Simulation summary

Calculations on a Fe-on-Nb substitution (FeNb) in hexagonal Nb3S4 [#176] (8.33% Fe doping) with PBEsol+DMFT yield a maximum PM-phase persistent d-shell moment of 2.587 μB and a largest instantaneous d-shell moment m_inst of 2.808 μB.

With PBEsol, we obtain for NbCo4Ni [F-43m] a D(E) averaged from about 0.4 eV below to about 0.4 eV above EF of 1.460 states/eV per atom, a spin polarisation of the electronic states near the Fermi level of -54.43 % and a largest local spin magnetic moment μ_spin of 1.008 μB.